Calculated properties

Crystal  Space group  Case  Theory  Remark  Result
SrCaTa2O6  I-42m  ε_biax = +3% in the (110) plane, all other strains zero  PBEsol  doubtful  strain-induced change in total energy 31.89 meV per atom
TaNb3P4  C2  ε_biax = +1.5% in the (001) plane  PBEsol  -  strain-induced change in total energy 9.619 meV per atom; avg. in-plane stress (+ = tension) 6.463 GPa
In2O2ClBr  Pmm2  +1.5% shear strain between [100] and [001]  SevenNet-0+D3(BJ) (machine-learned potential)  -  strain-induced change in total energy 0.164 meV per atom; shear stress component 0.167 GPa
NaSb3O9  P6/mmm  ε_biax = -2% in the (0001) plane  PET-OMat-S (machine-learned potential)  -  strain-induced change in total energy 14.11 meV per atom; avg. in-plane stress (+ = tension) -8.014 GPa
PdNi3Ge2Si2  Pm  +2.4% biaxial strain in the (100) plane  LDA  doubtful  strain-induced change in total energy 11.43 meV per atom
CsTlP2S6  Imm2  ε_biax = +2.4% in the (100) plane, all other strains zero  PBEsol  -  strain-induced change in total energy 2.298 meV per atom; avg. in-plane stress (+ = tension) 0.609 GPa
PbCd3Se4  Cm  ε_biax = -1.2% in the (100) plane  LDA  -  strain-induced change in total energy 2.101 meV per atom; avg. in-plane stress (+ = tension) -0.885 GPa
Fe2O3  R-3c  ε_biax = +3% in the (0001) plane  MACE-MPA-0 (machine-learned potential)  -  strain-induced change in total energy 19.10 meV per atom; avg. in-plane stress (+ = tension) 9.644 GPa
Mo4SSe7  Pm  [100] axis strained uniaxially by +2%  CHGNet 0.3.0+D3(BJ) (machine-learned potential)  -  strain-induced change in total energy 2.918 meV per atom; σ (uniaxial, tension positive) 2.314 GPa
Li2TaNbO6  R-3  ε_biax = +2% in the (0001) plane  PBEsol  -  strain-induced change in total energy 5.690 meV per atom; avg. in-plane stress (+ = tension) 4.632 GPa
Ba3Sn2TiO9  P4/mmm  ε_biax = -1.6% in the (100) plane  r2SCAN  -  strain-induced change in total energy 8.173 meV per atom; avg. in-plane stress (+ = tension) -5.829 GPa
WMoO6  P4mm  [100] axis strained uniaxially by -0.8%  HSEsol  doubtful: it includes the strain energy of another functional's geometry  strain-induced change in total energy -1.383 meV per atom
Cs2FeCdC6N6  Fm-3m  +2.4% biaxial strain in the (001) plane  SevenNet-0 (machine-learned potential)  -  strain-induced change in total energy 3.967 meV per atom; avg. in-plane stress (+ = tension) 1.294 GPa
TiSnS4  Imma  ε = +1% along [001], all other strain components zero  LDA  -  strain-induced change in total energy 0.435 meV per atom; σ (uniaxial, tension positive) 0.684 GPa
Pd2NiPtGe4  Pm  ε_biax = -3% in the (100) plane  SevenNet-l3i5 (machine-learned potential)  -  strain-induced change in total energy 8.977 meV per atom; avg. in-plane stress (+ = tension) -2.844 GPa
SnO2  -  ultrathin sheet, uniaxial strain εyy = -1%, y in-plane and ⊥ shortest lattice vector  rigid-ion Morse (force field)  -  strain-induced change in total energy 1.410 meV per atom; uniaxial membrane stress (negative in compression) -1.501 N/m
ScInN2  P4/mmm  ε = +1.5% along [001], all other strain components zero  optB88-vdW  -  strain-induced change in total energy 2.267 meV per atom; σ (uniaxial, tension positive) 3.832 GPa
FeNi2O4  Fd-3m  ε_biax = -2.25% in the (001) plane, all other strains zero  SevenNet-0 (machine-learned potential)  -  strain-induced change in total energy 10.92 meV per atom; avg. in-plane stress (+ = tension) -8.459 GPa
SrCaTi2O6  I-42m  [110] axis strained uniaxially by +1%  rigid-ion Morse (force field)  -  strain-induced change in total energy 0.662 meV per atom; σ (uniaxial, tension positive) 1.783 GPa
TaMoSe2Te2  P-6m2  ε_biax = +3.6% in the (0001) plane  rev-vdW-DF2  doubtful  strain-induced change in total energy 21.50 meV per atom
AgCuZn2  P4/mmm  [110] axis strained uniaxially by +3%  MACE-MPA-0 (machine-learned potential)  -  strain-induced change in total energy 2.030 meV per atom; σ (uniaxial, tension positive) 1.596 GPa
Zn2SnGeO6  R3  ε_biax = +2.4% in the (0001) plane, all other strains zero  optB88-vdW  -  strain-induced change in total energy 16.30 meV per atom; avg. in-plane stress (+ = tension) 9.253 GPa
1T-HfSe2  P-3m1  [11-20] axis strained uniaxially by -0.5%  PBE+D3(BJ)  -  strain-induced change in total energy 0.302 meV per atom; σ (uniaxial, tension positive) -0.577 GPa
ceria (CeO2)  Fm-3m  ε = +4.5% along [111], all other strain components zero  PET-OMat-S (machine-learned potential)  -  strain-induced change in total energy 17.76 meV per atom; σ (uniaxial, tension positive) 8.536 GPa